DFT results

DFT-HSE06 predicts that Sn on Si's site next to a vacancy of Si in diamond cubic Si (Fd-3m) (charge 0, spin 1, about D3d symmetry) (remark: the ground state is unsure) has a net spin magnetization summed over all Si sites of 2.03 electrons and a net spin magnetization summed over all Sn sites of -0.03 electrons.
DFT-r2SCAN gives monoclinic (P21/c) HfO2 with Gd on 12.5% and Ge on 6.25% of cation sites and compensating vacancies on 3.12% of O sites (zero stress, one Hf26Gd4Ge2O62 special quasirandom structure (SQS)) (remark: not checked against measurements; a more distorted form of the stress-free monoclinic phase is lower) a mean optical dielectric constant of 4.41.
B3LYP-D4/C-PCM gives the third transition state in the aqueous cleavage of the Si-O bond of Si(OH)3-OAl(OH)2(H2O) (a cluster model of a silicate of Al) by water (helped by H3PO4) (3 further explicit waters, etchant at 1 mol/L, associative path; at this point: H transfer) a silicon–oxygen separation along the bond to the leaving group of 1.903 angstrom and an imaginary frequency (absolute value) of 265 cm⁻¹.
LAK on r2SCAN geometries predicts that a Ga atom (bonded to 4 O; 2.35 Å from the defect) at interstitial H (charge -1; as H on metal; nearest metals Zn at 1.6 Å, In at 2.1 Å, Ga at 2.3 Å, Ga at 2.9 Å and Ga at 3.0 Å) in InGaZnO4 quenched into the amorphous state at 270 K ps⁻¹ (remark: such values missed their lab check; a learned potential made the glass; usually not the lowest form at this charge) has a quadrupole interaction constant C_Q of the ⁷¹Ga nucleus of 18.2 MHz.
optB88-vdW//r2SCAN+rVV10 predicts that the reaction N-H* + Ru(acac)3 → N-Ru(acac)2* + Hacac (Ru(acac)3 = tris(acetylacetonato)ruthenium) at a full inhibitor layer of acetic acid (bound by AcOH + NH2* → C2H3O2* + NH3; 4.3 per nm²), less one molecule per cell, on amorphous Si3N4 with 4.3 NH2 and 4.3 NH per nm² (1.16 nm² cell) (remark: not checked against measurements; from a constrained structure, not a true saddle; its edge-sharing tetrahedra may be unusually reactive; one patch of a glass that a learned potential made; the slab has a lower form) has an apparent barrier (transition state vs. separated reactants) of 1.13 eV, a transition-state energy relative to the adsorbed state of 2.68 eV and an inhibitor-induced shift in transition-state energy (inhibited minus uninhibited surface, each at its best site) of 0.98 eV.
ωB97X-D3(BJ) gives the ligand redistribution GeCl4(g) + SiH2I2(g) → GeCl3I(g) + SiH2ClI(g) a ΔS‡(298 K, 1 bar) relative to separated reactants on the singlet surface of -169.0 J/(mol K) and a ZPE contribution to ΔH‡ relative to the separated reactants on the singlet surface of 1.3 kJ/mol.
r2SCAN-D4/SMD//B3LYP-D4 gives the aqueous cleavage of the Si-F bond of Si(OSiH3)3-F (a cluster model of fluorinated SiO2) by acid hydrolysis with H3O⁺ (3 additional explicit water molecules, 1 M etchant, associative mechanism) (remark: this method missed its lab check; probably too high, as the hydronium must stay beside the bond) a ΔG‡ at 25 °C (maximum rise in G from the reactants or any prior minimum) of 103.1 kJ/mol and a log10 of the Eyring rate constant per bond (s⁻¹) at 25 °C and 1 M etchant of -5.3.
RPBE//rev-vdW-DF2 gives CHCC adsorbed on the Ni/Si-terminated NiSi(111) surface (remark: the same calculation in rev-vdW-DF2 missed its lab check) a reaction energy of formation from gaseous CH4 and gaseous H2 of 5.13 eV.
r2SCAN on HSE06 geometries gives a vacancy on the Si sublattice in sinoite (Si2N2O) (charge -1, spin 1/2, about C1 symmetry, nucleus: Si with 1 O at 1.63 Å and 3 N at 1.72 to 1.73 Å, 3.7 Å from the atom with the most spin) (remark: this charge is never the stable one) a N↑ − N↓ in the atom's Voronoi cell of 0.001 electrons.
DFT (LDA) gives an antiparallel-stacked SnSe2 bilayer (interlayer sliding, AbC AcB → AbC BaC) (with -2% biaxial strain applied, stacking notation starts at the bottom, capitals mark anions) (remark: not checked against measurements; the LDA lacks long-range dispersion) an interlayer cohesive energy of 13.03 meV/Å^2.
PBE0-D3(BJ)/SMD//B3LYP-D4 with 12 explicit outer waters predicts that [NiCl(H2O)5]⁺ + Cl⁻ ⇌ [NiCl2(H2O)4] + H2O in water (remark: the same calculation in ωB97M-V/SMD missed its lab check; the method's mean absolute error on like measurements is 2.2 log units) has a decadic logarithm of the complexation constant at 25 °C of -0.6.
optB88-vdW//rev-vdW-DF2 gives the Ir(111) surface reaction step IrCl(CO)3(s) + BH2(s) → Ir(CO)3(s) + BH2Cl(s), with (s) denoting an adsorbed surface species (remark: this method puts whole depositions too far uphill) a ΔE of reaction with adsorbates at infinite separation of -0.07 eV.
DFT-r2SCAN predicts that the complex formed by a vacancy on the O sublattice and H at an interstitial site in β-Ga2O3 (C2/m) (charge +1, at a 3-fold site of O, Cs symmetry, local vibrational mode: the only one, mainly a stretch of Ga-H) (remark: the H fills the vacancy) has a KE(defect H)/KE(mode) of 0.99.
DFT-PBEsol gives wurtzite-structure GaN with 16.7% of its cation sites occupied by B (biaxially strained (-1%) (0001) film, single Ga40B8N48 SQS, coherent polarization reversal through the layered hexagonal phase) a spontaneous polarization P_s (half the switched charge along c) of 145.9 μC/cm2.
DFT-HSE06 predicts that the complex formed by Si-site Mg and a vacancy on the C sublattice in 4H-SiC (at the h site of C and the k site of Si, spin moment 0 μB in charge state 0 and 1 μB in charge state -1) (remark: such values missed their lab check) has an emission FWHM at 0 K for electron capture in charge state 0 of 0.35 eV and a FWHM at 0 K of the luminescence from hole capture by a centre of charge -1 of 0.39 eV.
DFT (LDA) gives layered hexagonal (held flat) GaN with Gd on 16.7% of the cation sites (clamped to the wurtzite phase's (0001) plane at 0% biaxial strain, one quasi-random Ga40Gd8N48 cell) (remark: not checked against measurements) an energy above the wurtzite film of 455.4 meV per formula unit.